Simulation summary

rev-vdW-DF2 on r2SCAN+rVV10 geometries predicts that the reaction Nb-O + HBr → Nb-Br + H-O of one molecule with one Nb-O bond in vitreous Nb<sub>2</sub>O<sub>5</sub> (for one representative 1.94 Å Nb–O bond, attacked Nb coordinated by 7 O, leaving O by 2 Nb, Nb–O–Nb angle 166°) (remark: the same calculation in r2SCAN+rVV10 missed its lab check on reaction energies; a learned potential made the glass; other bonds change too; the search is unsure in glasses with a metal; the attacked bond doesn't fully break) has a ΔE<sub>rxn</sub> (vs. free molecule + empty glass, negative = favourable) of 0.20 eV.
RPBE//rev-vdW-DF2 gives the surface reaction Mo(OH)Cl<sub>4</sub>* → MoCl<sub>4</sub>* + OH* on tetragonal MoSi<sub>2</sub>(110) (Mo/Si termination) (remark: this method puts whole depositions too far uphill) a reaction energy with each species adsorbed separately of -0.28 eV.
rev-vdW-DF2 gives cyclo[C(CH<sub>2</sub>CH<sub>3</sub>)CH<sub>2</sub>CH<sub>2</sub>CHCH]* → EtCpH* + H* on Rh(100) (EtCpH: 1-ethylcyclopentadiene) (remark: not checked against measurements) a reaction energy with each species adsorbed separately of -0.47 eV.
HSE06-D3(BJ)//r2SCAN+rVV10 predicts that the ligand transfer F* + SiI4 → I* + SiFI3, which hands I to a top La atom (originally bonded to 9 F) on LaF<sub>3</sub>(0001) facet (surface unit cell of 1.33 nm²) (remark: not checked against measurements; other bonds change too) has a net reaction energy including product desorption, relative to the separated reactants of -0.80 eV, a ΔE from separated reactants to adsorbed products, prior to desorption of -1.89 eV and an energy change on desorption of the gaseous product of 1.09 eV.
optB88-vdW//rev-vdW-DF2 predicts that splitting of COOH* into co-products CO* and OH* on the (100) face of iridium (remark: not checked against measurements) has a reaction energy with each species adsorbed separately of -0.71 eV.
RPBE//r2SCAN+rVV10 predicts that the reaction N-H* + N-InMe2* → (N)2InMe* + CH4 (later ligand exchange; following N-H* + InMe3 → N-InMe2* + CH4; the grafted In is bonded to one N and two NH2 of the surface) on β-Si<sub>3</sub>N<sub>4</sub>(0001) (NH<sub>2</sub>: 6.0/nm², NH: 6.0/nm²) (1.50 nm² surface cell) (remark: not checked against measurements) has a ΔE<sub>rxn</sub> (to separated products) of -0.93 eV, an energy of reaction to the adsorbed products, without desorption of -0.84 eV and an energy required to desorb the gaseous product of -0.09 eV.
rev-vdW-DF2 predicts that the reaction SiBrI2* → SiBrI* + I* on Si-terminated Mo5Si3(110) (remark: not checked against measurements) has a reaction energy with each species adsorbed separately of -0.93 eV.
r2SCAN+rVV10 gives the reaction O-H* + ZrCp(NMe2)3 → O-Zr(C5H5)(NMe2)2* + HNMe2 (first ligand exchange) on chlorinated α-Al<sub>2</sub>O<sub>3</sub>(0001) (5.1 nm⁻² terminal Cl, 5.1 nm⁻² μ-OH) (surface cell area 1.37 nm²) (remark: not checked against measurements) an energy of the adsorbed products relative to the separated reactants, before desorption of 1.32 eV.
optB88-vdW//rev-vdW-DF2 predicts that SiFI3* → SiFI2* + I* on the Si/Ti-terminated C54-TiSi2(131) surface (lattice parameters a < b < c) (remark: not checked against measurements; an adsorbate has partly split; close to its periodic image, so may depend on the cell's size) has a reaction energy with each species adsorbed separately of -1.39 eV.
HSE06-D3(BJ)//r2SCAN+rVV10 gives the etch step *Al + *NH2 + HBr(g) → *Al-Br + NH3(g) (HBr turning NH2 into NH3; once the site has reacted with 2 HBr) on clean (10-10) facet of AlN (0.93 nm² supercell) (remark: not checked against measurements; other bonds change too) an energy of reaction for the most favourable site examined, with reactants and products at infinite separation of 0.46 eV.
optB88-vdW//rev-vdW-DF2 gives BOC(CH<sub>3</sub>)(CHC(CH<sub>3</sub>)(O))_ad → acac_ad + B_ad on platinum (111) (acac: acetylacetonate) (remark: not checked against measurements) a reaction energy with each species adsorbed separately of 1.44 eV.
optB88-vdW//rev-vdW-DF2 gives the reaction SiH2Cl2* → SiHCl2* + H* on Si-terminated TaSi2(10-12) precovered with 7.9 CH3 per nm² (1.53 nm² cell) (remark: not checked against measurements; the surface itself rearranges; an adsorbed state may be short-lived; it may split as it lands; the layer rearranges into a higher form than its reference, and a lower one may exist; the layer has a lower arrangement that the search missed) a reaction energy with each species adsorbed separately of -0.22 eV.
RPBE//r2SCAN+rVV10 predicts that the etch step NF3(g) → 2 F (each on 1 W) + NF (on 1 W) (NF3 breaking its N-F bond) on bare tetragonal W2N(001), of the β-Mo2N type (surface unit cell of 1.46 nm²) (remark: not checked against measurements; its electronic state is in doubt; the surface is metastable, as it has a lower form) has a ΔE<sub>rxn</sub> (separated reactants → product) of -7.14 eV.
RPBE//rev-vdW-DF2 predicts that the reaction Ru(CH3)F4* → RuF4* + CH3* on Al/Ru-terminated RuAl(110) (remark: this method puts whole depositions too far uphill) has a reaction energy with each species adsorbed separately of -0.30 eV.
rev-vdW-DF2//r2SCAN+rVV10 gives the reaction Cl* + H* → HCl(g) (recombinative desorption) at the two atoms of one dimer (Ga-Cl and As-H) on otherwise clean α phase of the c(4×4) reconstruction of GaAs(001) (the block's central dimer, A<sub>cell</sub> = 1.28 nm²) (remark: not checked against measurements) a reaction energy ΔE<sub>r</sub> to the isolated products of 0.90 eV, a pre-desorption reaction energy (to adsorbed products) of 0.67 eV and a ΔE<sub>des</sub> of the gaseous product of 0.22 eV.
r2SCAN+rVV10//rev-vdW-DF2 gives CH<sub>3</sub>OH* dissociation to CH<sub>2</sub>OH* + H* on Cl/Mo(110) with 5.3 Cl atoms/nm² (1.12 nm² surface supercell) (remark: not checked against measurements; the layer rearranges into a higher form than its reference, and a lower one may exist) a reaction energy with each species adsorbed separately of 0.00 eV.
rev-vdW-DF2 predicts that splitting of chemisorbed AlClI<sub>3</sub> into adsorbed AlClI<sub>2</sub> and an iodine adatom on Al-terminated NiAl(100) (remark: this method puts whole depositions too far uphill; an adsorbate has partly split) has a reaction energy with each species adsorbed separately of -0.12 eV.
r2SCAN+rVV10//rev-vdW-DF2 gives the reaction Al(C2H5)(Cp)* → Al(Cp)* + C2H5* on Al/Cu-terminated η2-CuAl(001) (axes b < c < a) (remark: this method puts whole depositions too far uphill) a reaction energy with each species adsorbed separately of -0.02 eV.
r2SCAN on r2SCAN+rVV10 geometries predicts that the reaction Ga-O + CH3OH → Ga-OCH3 + H-O of one molecule with one Ga-O bond in amorphous InGaZnO4 (mean over 3 typical bonds) (remark: the same calculation in r2SCAN+rVV10 missed its lab check on reaction energies; a learned potential made the glass; the search is unsure in glasses with a metal; many such bonds gave no path; at some sites the attacked bond doesn't fully break; at some sites it includes a lasting rearrangement of the glass) has a ΔE<sub>rxn</sub> (vs. free molecule + empty glass, negative = favourable) of 2.24 eV.
rev-vdW-DF2//r2SCAN+rVV10 gives the reaction O-H* + SiH3(NiPr2) → O-SiH3* + HNiPr2 (first ligand exchange) on hydroxylated monoclinic HfO<sub>2</sub> (-111) with terminal OH, bridging OH and H<sub>2</sub>O densities of 2.3, 2.3 and 2.3 nm⁻² respectively (surface cell area 1.31 nm²) (remark: not checked against measurements; the by-product is still bonded) an energy of the adsorbed products relative to the separated reactants, before desorption of -0.93 eV and a ΔE<sub>des</sub> of the gaseous product of 0.87 eV.
rev-vdW-DF2 on r2SCAN+rVV10 geometries gives the reaction Ge-S + HCl → Ge-Cl + H-S of one molecule with one Ge-S bond in vitreous GeS<sub>2</sub> (minimum over the sampled bonds of this type) (remark: the same calculation in r2SCAN+rVV10 missed its lab check on reaction energies; a learned potential made the glass; includes a settling of the glass itself) a ΔE<sub>rxn</sub> (vs. free molecule + empty glass, negative = favourable) of -1.08 eV.
rev-vdW-DF2//r2SCAN+rVV10 predicts that the reaction O-GaMe2* + glycol → O-GaMe(OCH2CH2OH)* + CH4 (co-reactant's ligand exchange; following O-H* + GaMe3 → O-GaMe2* + CH4; the grafted Ga is bonded to one O and one OH of the surface) on α-cristobalite SiO2(101) with 4.9 single silanols per nm² (1.63 nm² cell) (remark: not checked against measurements) has an energy of the separated products relative to the separated reactants of -0.78 eV, an energy of reaction ΔE<sub>r</sub> at the most favourable site studied (reactants and products both separated) of -1.48 eV, a reaction energy ΔE<sub>r</sub> before product desorption, referenced to the separated reactants of -0.97 eV and an energy required to desorb the gaseous product of 0.20 eV.
RPBE//rev-vdW-DF2 predicts that the cleavage of SiI<sub>2</sub>N(C(CH<sub>3</sub>)(NCH(CH<sub>3</sub>)<sub>2</sub>))(CH(CH<sub>3</sub>)<sub>2</sub>)* into N,N'-diisopropylacetamidinate (iPr-amd*) and SiI<sub>2</sub>* on Ni/Si-terminated NiSi(010) in the b < a < c setting (iPr-amd: N,N'-diisopropylacetamidinate) (remark: not checked against measurements; may include a sideways shift of the top layer, which this method favours) has a reaction energy with each species adsorbed separately of -1.31 eV.
PBE0-D3(BJ) on r2SCAN+rVV10 geometries predicts that the reaction Si-O + HBr → Si-Br + H-O of one molecule with one Si-O bond in a-SiOₓ (x = 1.75, Si<sub>40</sub>O<sub>70</sub> model) (for one representative 1.63 Å Si–O bond, attacked Si coordinated by 4 O, leaving O by 2 Si, Si–O–Si angle 137°) (remark: the same calculation in r2SCAN+rVV10 missed its lab check on reaction energies; the glass is a bond-switching model) has a ΔE<sub>rxn</sub> (vs. free molecule + empty glass, negative = favourable) of 1.42 eV.